## sinoite (disilicon dinitride oxide), B–C complex (B$_\text{Si}$–C$_\text{N}$), charge -1, spin 1/2, about C1 symmetry, nucleus: Si with 1 O at 1.63 Å, 2 N at 1.72 to 1.75 Å and 1 C at 1.81 Å, 1.81 Å from the atom with the most spin
PBEsol on HSE06 geometries results
remark: the isotropic part lacks core polarization
²⁹Si isotropic hyperfine coupling constant: 35.9 MHz
²⁹Si anisotropic HFCC A$_{aniso}$ (A∥ = A$_{iso}$ + 2A_aniso): -1.79 MHz

## Si(001)-(2×1), bare except at the reaction site, reaction SiH2Cl* → SiH2* + Cl* (decomposition of an adsorbed fragment; the group's Cl moves to a surface Si atom that is three or more bonds from its site, and its Si atom bonds to a surface Si atom that is two bonds from its site) at the two atoms of one dimer (Si-SiH2Cl and Ge-Cl), lateral cell area of 2.36 nm²
transition-state theory on r²SCAN+rVV10 results
remark: this method missed its lab check on barriers; a state with two lone dangling bonds may have a lower, spin-polarized form; the reference surface relaxed to a lower form
base-10 logarithm of the barrier-crossing rate constant in s⁻¹ at 400 °C: 7.6

## transition state of the gas-phase oxidative addition Mo(EtCp)2 + H2O → MoH(EtCp)2(OH), on the S = 0 spin surface
ωB97X-D3(BJ) results
imag. freq. (abs. value): 1329 cm⁻¹
net Hirshfeld charge on the first reactant moiety: 0.16 e

## molybdenum phosphide (P-6m2, No. 187), Sn diffusion by exchange with a vacancy, substitutional on the P site, paired with a P vacancy, chemical potentials limited by the elemental phases or spontaneous vacancy formation, competing compounds neglected
optB86b-vdW on r²SCAN geometries results
remark: the same calculation in r2SCAN missed its lab check; diffusion in real samples may be far faster
diffusion activation energy at the equilibrium vacancy concentration under Mo-rich conditions: 3.81 eV
diffusion activation energy at the equilibrium vacancy concentration under P-rich conditions: 5.18 eV

## α-quartz silica (P3$_2$21, No. 154), Zr–Cu complex (Zr$_\text{Si}$–Cu$_\text{i}$), charge 0, spin 1/2, about C1 symmetry, nucleus: O with 2 Si at 1.63 to 1.64 Å and 1 Cu at 2.13 Å, 2.13 Å from the atom with the most spin
HSE results
remark: this charge is never the stable one
¹⁷O isotropic hyperfine coupling constant: -27.5 MHz
uniaxial hyperfine constant b of the oxygen-17 nucleus (A∥ = a + 2b): -2.12 MHz
¹⁷O nuclear quadrupole coupling e²Qq/h: -5.16 MHz
η: 0.64
N↑ − N↓ in the atom's Voronoi cell: 0.019 electrons
s contribution to the site's PAW-sphere spin magnetisation: 0.003 electrons

## TiO$_2$ in the rutile structure with 4 P in place of Ti and 1 vacant Ti site for every 12 formula units, stress-free C2 phase, most stable arrangement tested, ideal rutile frame with a ≤ b, single-domain state at fixed strain and 0 K
GGA-PBEsol results
remark: the same calculation in r2SCAN+rVV10 missed its lab check; the rutile cell is partly reconstructed; undoped rutile TiO2 comes out much too soft
average static dielectric constant: 22.4
static relative permittivity along the a axis: 21.5
static relative permittivity along the b axis: 22.7
static permittivity parallel to the c axis: 23.2

## gaseous V(NCO)3, name: tris(isocyanato)vanadium
ωB97M-V//ωB97X-D3(BJ) results
remark: not checked against measurements; a structure keeps a stray imaginary mode
first adiabatic ionization energy: 8.74 eV

## elementary step Ni(CH$_3$N(CH$_3$)CH$_2$CHN(CH$_3$)CH$_3$)Cl$_2$* → NiCl$_2$* + CH$_3$N(CH$_3$)CH$_2$CHN(CH$_3$)CH$_3$* over Al–Ni-terminated NiAl(110)
harmonic transition-state theory on rev-vdW-DF2 results
remark: this method missed its lab check on barriers
log10 k$_f$(200 °C) in s⁻¹: 10.6
log10 k$_f$(300 °C) in s⁻¹: 11.2
log10 k$_f$(400 °C) in s⁻¹: 11.6
log₁₀(k_−1/s⁻¹), reverse step, per site with θ = 1 for each reacting adsorbate, T = 300 °C: 9.9

## reaction Si2Cl6* → 2 SiCl3* on Ni-terminated δ-Ni2Si(100) (axes b < a < c) precovered with 1.9 CH2CHCH2 per nm², lateral cell area: 1.05 nm²
harmonic transition-state theory on rev-vdW-DF2 results
remark: this method missed its lab check on clean surfaces' barriers; the barrier may be too high, as the path starts above the reactants' lowest state; the layer rearranges into a higher form than its reference, and a lower one may exist; may be too fast, as any rise to the separated fragments isn't counted
log10 k$_f$(200 °C) in s⁻¹: -2.7
log10 k$_f$(300 °C) in s⁻¹: 0.2
log10 k$_f$(400 °C) in s⁻¹: 2.2
common logarithm of the reaction probability per surface collision from the gas phase at 300 °C, layer blocking not included: -9.0

## SiO$_2$ on fully strained Si$_{0.5}$Ge$_{0.5}$(001) (a$_∥$ = a_Si), Si dangling bond (backed by two Si and one Ge, a centre of the Pb family) near the interface, 0.9 Å into the Si0.5Ge0.5 from interface 1, total charge 0, reaction: Si• + HF → Si-F + H
r²SCAN results
remark: one path at one site in one model; the released atom ends up bonded, not free; an end point may not be fully relaxed; more than one step, with one saddle converged; not checked against measurements
E$_a$,fwd: 1.30 eV

## SiH$_3$SiH$_2$SiH$_2$(ads) → SiH$_3$SiH$_2$(ads) + SiH$_2$(ads) on mixed-terminated (Si/Ti) Ti$_5$Si$_3$(0001)
r²SCAN+rVV10//rev-vdW-DF2 results
remark: not checked against measurements; run without spin, with rev-vdW-DF2's change with spin added; the program warned about an electronic state; an adsorbate has partly split
reaction energy relative to isolated adsorbed species, without coadsorbate interactions: -0.81 eV

## HZO (Pc, No. 7), La–Y complex (La$_\text{Hf}$–Y$_\text{Zr}$), polar orthorhombic phase, Hf and Zr in alternate (001) planes, charge -1, spin 1/2, about C1 symmetry, nucleus: Hf with 7 O at 2.07 to 2.20 Å, 2.13 Å from the atom with the most spin
DD-PBE0 on HSE06 geometries results
remark: this charge is never the stable one; the defect's images may have set the spin's place; the isotropic part lacks core polarization
Hf-177 isotropic HFCC: -15.0 MHz
¹⁷⁷Hf anisotropic hyperfine parameter b (A∥ = a + 2b): -0.46 MHz

## AlClI* → AlCl* + I* on the Al-terminated D0₂₃ ZrAl$_3$(110) surface
RPBE//rev-vdW-DF2 results
remark: this method puts whole depositions too far uphill
reaction energy relative to isolated adsorbed species, without coadsorbate interactions: -0.06 eV

## W(CO)$_6$ on unpassivated, bare Ni(111), molecular adsorption, coverage 1.20 nm⁻²
r²SCAN+rVV10 results
remark: at best metastable, as a reacted form is lower in r2SCAN+rVV10
E$_{def}$,surf: 0.18 eV
E(adsorbate in adsorbed geometry) − E(relaxed free adsorbate): 2.60 eV
E$_{int}$ between the deformed adsorbate and surface: -5.53 eV
dispersion component of the adsorption energy from the nonlocal correlation functional: -0.98 eV

## reactant complex of the gas-phase ligand exchange Ir(Me-amd)(CO)2 + SiH2Cl2 → IrCl(CO)2 + SiH2ClN(C(CH3)(NCH3))(CH3), singlet; Me-amd: N,N'-dimethylacetamidinate
PW6B95-D3(BJ)//ωB97X-D3(BJ) results
remark: not checked against measurements
enthalpy at 298 K with respect to the infinitely separated reactants: -26.4 kJ mol⁻¹

## rhombohedral perovskite lanthanum aluminate, Sb replacing Al (Sb$_\text{Al}$), total magnetic moment 1 μB for q = +1 and 0 μB for q = 0
HISS results
remark: one charge is never the lowest (negative U)
mass-weighted atomic displacement between the relaxed +1 and 0 charge states: 4.78 amu^½ Å
maximum displacement of any atom between the q = +1 and q = 0 geometries: 0.48 Å

## alpha-alumina (R-3c, No. 167), Zn replacing Al (Zn$_\text{Al}$), total magnetic moment 1 μB for q = 0 and 0 μB for q = -1
DD-r²SCAN results
remark: the carrier changes its orbital on the way; such barriers missed their lab check, and real ones can be far lower
activation barrier for capture of a hole at charge -1, Marcus model: 0.07 eV

## unpassivated (110) face of rutile-structured TiO$_2$, ordered monolayer of the thiol C11H24S (R-SH → RS* + H*, R = undecyl, H* on a surface anion), 2-molecule cell, 3.49 molecules/nm²
r²SCAN+rVV10 on rev-vdW-DF2 geometries results
remark: this kind of calculation missed its lab check; sensitive to the slab's thickness; such changes were mostly too negative; protons moved, so the layer isn't quite the equation's product
work function shift ΔΦ on coating (vacuum-level step, excluding band bending): -1.21 eV

## Si$_2$H$_6$ adsorbed on Si-terminated CoSi$_2$(111) precovered with 3.4 acac per nm², 1.49 nm² cell, acac: acetylacetonate
optB88-vdW//rev-vdW-DF2 results
remark: the same calculation in rev-vdW-DF2 missed its lab check on clean surfaces; the layer has a lower arrangement that the search missed
E$_{ad}$ (negative = bound): -0.39 eV

## bare Ru(0001), gain peak (mostly the antisymmetric N-C stretch of CH3 bonded to N) in the infrared difference spectrum (after less before, reacting groups only, field normal to the surface, 20 cm-1 line width) of the step Ti(NMe2)4 → Ti(NMe2)3* + NMe2*, 1.0 nm² cell
r²SCAN+rVV10 results
remark: such values missed their lab check in r2SCAN+rVV10; the product may have lower forms
ω$_{harm}$: 1171 cm⁻¹

## heavily Sb-doped GaN (P6₃mc) at a doping level of 6.1×10²⁰ cm⁻³ (1.39% of N replaced), periodic neutral impurities, r2SCAN lattice of the undoped host, spin-orbit coupling neglected
TASK on r²SCAN geometries results
remark: not checked against measurements
energy shift of the top of the valence band on doping, with the cores of the host atoms lined up: -0.106 eV
band-unfolding weight of the VBM state: 82 %
percentage contribution of antimony to the valence band maximum (VBM): 1.6 %
energy shift of the bottom of the conduction band on doping, with the cores of the host atoms lined up: 0.021 eV
remaining spectral weight at the bottom of the conduction band: 96 %
Sb contribution to the conduction band minimum: 0.5 %

## aqueous cleavage of the Si-O bond of Si(OH)3-OH by water (helped by F⁻), 3 extra explicit H2O, [etchant] = 1 M, associative pathway
LC-ωPBE-D3(BJ)/SMD//B3LYP-D4 results
remark: this method missed its lab check
Gibbs free energy of the reactant complex relative to the separated reactants at 25 °C: 9.4 kJ mol⁻¹
Gibbs energy change at 25 °C on going from the separated reactants to transition state 1 (Si-O formation accompanied by 2 H transfers): 82.0 kJ mol⁻¹
free energy of intermediate 1 (adduct) at 25 °C with respect to the separated reactants: 62.7 kJ mol⁻¹
Gibbs free energy of TS2 (2 H transfers) relative to the separated reactants at 25 °C: 74.0 kJ mol⁻¹
ΔG of the second intermediate vs. separated reactants (adduct, 25 °C): 61.8 kJ mol⁻¹
free energy of the third transition state (Si-O bond breaking) with respect to the isolated reactants at 25 °C: 68.9 kJ mol⁻¹

## homogeneous gas-phase ligand metathesis RhCl3 + SiH3N(CH3)2 → Rh(N(CH3)2)Cl2 + SiH3Cl
PBE0-D3(BJ)//ωB97X-D3(BJ) results
remark: not checked against measurements; a ground state's spin is unsure
H(products) − H(reactants) at 298 K: -96.2 kJ mol⁻¹

## Al2O3 on 4H-SiC(0001), Al atom (bonded to 3 O at 1.81 to 1.91 Å and 1 Al at 2.48 Å; 1.9 Å from the defect's centre; 5.0 Å into the amorphous Al2O3 from the interface at the C face (000-1) of 4H-SiC) at an O vacancy (charge 0; 5.3 Å into the amorphous Al2O3 from the interface at the C face (000-1) of 4H-SiC) in a stack
r²SCAN ΔSCF on HSE06 geometries results
remark: atoms' shifts narrowly missed their lab check; one small model of the interface; the frozen core made Al's shifts 12% off in test molecules
change in the same atom's Al 2p binding energy on introducing the defect: -1.57 eV

## zinc oxide, Pt replacing Zn (Pt$_\text{Zn}$), N↑ − N↓ equivalent to 0 μB at q = 0 and 1 μB at q = -1, higher-lying local minimum at q = 0
r²SCAN + one-dimensional multiphonon theory with HSE06 coupling results
remark: one charge would lose its carrier to a band; such values missed their lab check badly, and real capture can be far faster
direct multiphonon electron capture cross-section at 300 K, charge state 0: 5.2e-17 cm²

## a-InGaZnO (In:Ga:Zn = 3:1:2), Zn atom (bonded to 4 O; 3.31 Å from the defect) at an O vacancy with one H 4.4 Å away (charge -1; as H on metal; the missing O was bonded to 3 In; the metals nearest to the vacant site are In at 1.5 Å, In at 2.2 Å, Ga at 2.5 Å, In at 2.7 Å and In at 3.5 Å)
HSE06 on r²SCAN geometries results
remark: such values missed their lab check; a learned potential made the glass; it may ionize in a larger cell; metals trap two of the electrons, and in HSE06 such forms are almost never as stable as charge +1; includes a lasting rearrangement of the glass
⁶⁷Zn quadrupole coupling C_Q (eQV_zz/h): -29.3 MHz

## metathesis reaction BH$_2$Br + SiH$_4$ → BH$_3$ + SiH$_3$Br in the gas phase
transition-state theory with Eckart tunneling on CCSD(T)//ωB97X-D3(BJ) results
remark: not checked against measurements; its basis overbinds saddles with such heavy atoms, so the barrier is probably too low
common logarithm of the high-pressure limiting rate coefficient in cm³ molecule⁻¹ s⁻¹ at 100 °C: -21.5
common logarithm of the high-pressure limiting rate coefficient in cm³ molecule⁻¹ s⁻¹ at 200 °C: -19.6
common logarithm of the high-pressure limiting rate coefficient in cm³ molecule⁻¹ s⁻¹ at 300 °C: -18.4
common logarithm of the high-pressure limiting rate coefficient in cm³ molecule⁻¹ s⁻¹ at 400 °C: -17.5

## HfO2 (Pca21), Ti on Hf's site, charge -2, spin 1, about C1 symmetry, nucleus: Hf with 7 O at 2.06 to 2.23 Å, 3.38 Å from the atom with the most spin
r²SCAN on HSE06 geometries results
remark: hardly checked against measurements for such a metal; the electron may be partly the host's own; the isotropic part lacks core polarization
Hf-177 isotropic HFCC: 2.54 MHz
¹⁷⁷Hf anisotropic hyperfine parameter b (A∥ = a + 2b): -0.17 MHz

## SiH$_3$N(CH$_3$)$_2$ adsorbate on the silicon-terminated (111) face of NiSi$_2$ already covered by 15.6 additional silicon atoms per square nanometer, lateral cell area: 1.15 nm²
rev-vdW-DF2 results
remark: the surface itself rearranges; the layer rearranges into a lower form than its reference
net Bader charge of the adsorbate: -0.04 e
adsorption-induced work function shift Δφ: -1.52 eV
harmonic ν$_{max}$ of the adsorbate: 3024 cm⁻¹

## amorphous In-Zn oxide (In:Zn = 1:5), O atom (of a hydroxyl; neighbours Zn at 1.99 Å (which has 5 O), Zn at 2.03 Å (4 O), Zn at 2.15 Å (5 O); H at 0.967 Å; 0.97 Å from the defect) at interstitial H (charge +1; as a hydroxyl; nearest metals Zn at 2.2 Å, Zn at 2.3 Å, Zn at 2.5 Å, Zn at 2.8 Å and Zn at 2.9 Å)
r²SCAN results
remark: not checked against measurements; a learned potential made the glass; without the cell's charged background, about 0.2 eV higher per unit of positive charge; with the core hole its sign may differ
initial-state O 1s core-level shift (CLS) from the mean O binding energy in the defect-free film: 0.79 eV
initial-state ΔBE(O 1s) vs. the same atom without the defect: 1.01 eV

## Cl-terminated Ge(111) (one Cl per top Ge atom) with 1.6 Cl per nm² additionally adsorbed, A = 1.25 nm² per surface cell
RPBE//r²SCAN+rVV10 results
remark: a rebuilt layer, which a real surface needn't reach; r2SCAN+rVV10 missed its lab check on level shifts
vacuum level shift relative to the unmodified surface, referenced to the electrostatic potential deep in the slab: 0.13 eV

## a-InGaZnO (In:Ga:Zn = 1:4:1), O atom (neighbours Ga at 1.82 Å (which has 4 O), Zn at 2.00 Å (4 O), In at 2.18 Å (6 O)), defect-free quenched configuration #5, spectral broadening 1 eV, measured ZnO peak used as the energy calibration standard
r²SCAN with a full core hole results
remark: not checked against measurements; a learned potential made the glass
O K-edge absorption cross section at the 1st of 3 peaks: 0.97 Mb
O K-edge XAS intensity at the top of peak 2 of 3 (as a cross section): 1.00 Mb
σ$_{abs}$ at the 3rd of 3 O K-edge peaks: 0.46 Mb